Calculated properties

r2SCAN+rVV10 run on a 5-layer stack of WSe2 in AbA CaC BcB AbA BaB stacking, sites lettered from the bottom, anions in capitals finished: fixed lattice constant (a = a_monolayer) = 3.303 angstrom
rev-vdW-DF2 run on antiparallel ZrSe2 homobilayer switching from AbC AcB to AbC BaC stacking by interlayer sliding, at -2% biaxial strain, sites lettered from the bottom, anions in capitals (remark: not checked against measurements) finished: fixed lattice constant (a = (1 + ε)a_monolayer at the applied strain ε) = 3.693 angstrom, C11 (2D, monolayer) = 75.6 N/m, C12 (2D, monolayer) = 17.0 N/m
optB86b-vdW run on stack of MoSe2, MoSe2 and WSe2 (bottom to top) in AbA BcB AbA stacking, sites lettered from the bottom, anions in capitals, strained to a common lattice (remark: not checked against measurements) finished: unit-cell parameter = 3.293 angstrom, layer-layer binding energy per vdW interface = 24.95 meV/Å², electrostatic potential of the top vacuum region relative to the bottom one = 39.1 mV, 2D polarization Pz (+z upward, normal to the layers) = 0.346 pC/m
r2SCAN+rVV10 run on WS2–MoS2–WS2 trilayer slab with atomic planes in the sequence AbA BcB AbA, sites lettered from the bottom, anions in capitals, strained to a common lattice (remark: not checked against measurements) finished: unit-cell parameter = 3.173 angstrom, in-plane strain εxx = εyy of the WS2 layer = -0.02 %, in-plane strain εxx = εyy of the MoS2 layer = 0.05 %, layer-layer binding energy per vdW interface = 22.08 meV/Å², electrostatic potential of the top vacuum region relative to the bottom one = 0.0 mV, 2D polarization Pz (+z upward, normal to the layers) = 0.000 pC/m
LDA run on antiparallel bilayer of WS2 sliding from AbA BaB to AbA CbC stacking, sites lettered from the bottom, anions in capitals (remark: not checked against measurements) finished: fixed lattice constant (a = a_monolayer) = 3.131 angstrom, sliding energy barrier from AbA BaB stacking = 31.49 meV per unit cell, activation energy per unit area for sliding away from the AbA BaB registry = 3.709 meV/Å², energy barrier Eb for sliding away from the AbA CbC registry = 2.78 meV per unit cell, maximum interlayer shear stress τ_max (from AbA BaB stacking) = 781 MPa
rev-vdW-DF2 run on stack of α-In2Se3-type In2S3 (fourfold side down), α-In2Se3-type In2S3 (fourfold side up) and α-In2Se3-type In2S3 (fourfold side up) (bottom to top) in AbBcA BaCcB CbAaC stacking, sites lettered from the bottom, anions in capitals (remark: not checked against measurements) finished: fixed lattice constant (a = a_monolayer) = 3.891 angstrom
rev-vdW-DF2 run on parallel bilayer of PtSe2 sliding from AbC AbC to AbC BcA stacking, sites lettered from the bottom, anions in capitals (remark: not checked against measurements) finished: fixed lattice constant (a = a_monolayer) = 3.713 angstrom
r2SCAN+rVV10 run on 5-layer stack of BN in Ab Bc Ab Ba Ac stacking, sites lettered from the bottom, anions in capitals finished: fixed lattice constant (a = a_monolayer) = 2.498 angstrom
r2SCAN+rVV10 run on ML CuInP2S6 (CuInP2S6 prototype), at -4% biaxial strain, relaxed from a polar start, dipole pointing up (remark: not checked against measurements) finished: unit-cell parameter = 5.843 angstrom, geometric thickness (between the outermost planes of atomic centers) = 3.43 angstrom, 2D polarization Pz (+z upward, normal to the layers) = 4.170 pC/m, voltage of the top-side vacuum with respect to the bottom-side vacuum = 0.471 V, mean in-plane 2D stress (positive if tensile) = -5.13 N/m
LDA run on parallel-stacked bilayer InSe switched from AbbA BccB to AbbA CaaC by interlayer sliding, at +2% biaxial strain, sites lettered from the bottom, anions in capitals (remark: not checked against measurements) finished: fixed lattice constant (a = (1 + ε)a_monolayer at the applied strain ε) = 4.030 angstrom, change in the electrostatic potential offset (upper vacuum plateau minus lower) = -1.4 mV, switchable P_2D (half the absolute change in vertical dipole per area) = 0.006 pC/m, sliding energy barrier = 25.12 meV per unit cell, areal sliding energy barrier = 1.786 meV/Å², maximum shear stress along the interlayer sliding path = 395 MPa
rev-vdW-DF2 run on bilayer α-In2Se3 with oppositely polarized layers (tetrahedral sides inward) sliding from AcBbA BcCaB into AcBbA CaAbC registry, at +1% biaxial strain, sites lettered from the bottom, anions in capitals (remark: not checked against measurements; a layer's own planes slip at some shifts, so it may keep its form only by symmetry) finished: fixed lattice constant (a = (1 + ε)a_monolayer at the applied strain ε) = 4.097 angstrom, change in the electrostatic potential offset (upper vacuum plateau minus lower) = 12.6 mV, switchable P_2D (half the absolute change in vertical dipole per area) = 0.056 pC/m
LDA run on 8-layer MoS2 slab with the stacking sequence AbA BcB CaC AbA BcB CaC AbA BcB, sites lettered from the bottom, anions in capitals (remark: not checked against measurements) finished: fixed lattice constant (a = a_monolayer) = 3.120 angstrom, electrostatic potential of the top vacuum region relative to the bottom one = -582.8 mV, 2D polarization Pz (+z upward, normal to the layers) = -5.160 pC/m
rev-vdW-DF2 run on 3-layer stack of GaS in AbbA BaaB AbbA stacking, sites lettered from the bottom, anions in capitals (remark: not checked against measurements) finished: fixed lattice constant (a = a_monolayer) = 3.600 angstrom, layer-layer binding energy per vdW interface = 15.75 meV/Å², electrostatic potential of the top vacuum region relative to the bottom one = 0.0 mV, 2D polarization Pz (+z upward, normal to the layers) = 0.000 pC/m
optB86b-vdW run on stack of α-In2Se3-type Ga2Se3 (fourfold side down), α-In2Se3-type Ga2Se3 (fourfold side down) and α-In2Se3-type Ga2Se3 (fourfold side up) (bottom to top) in AbBcA BaAcB AcBbA stacking, sites lettered from the bottom, anions in capitals (remark: not checked against measurements) finished: fixed lattice constant (a = a_monolayer) = 3.800 angstrom
r2SCAN+rVV10 run on 4-layer stack of H-MoTe2 in AbA CaC AcA CbC stacking, sites lettered from the bottom, anions in capitals finished: fixed lattice constant (a = a_monolayer) = 3.536 angstrom
rev-vdW-DF2 run on a 3-layer stack of GaSe in AbbA CaaC AccA stacking, sites lettered from the bottom, anions in capitals (remark: not checked against measurements) finished: fixed lattice constant (a = a_monolayer) = 3.783 angstrom, layer-layer binding energy per vdW interface = 15.55 meV/Å², electrostatic potential of the top vacuum region relative to the bottom one = 23.6 mV, 2D polarization Pz (+z upward, normal to the layers) = 0.209 pC/m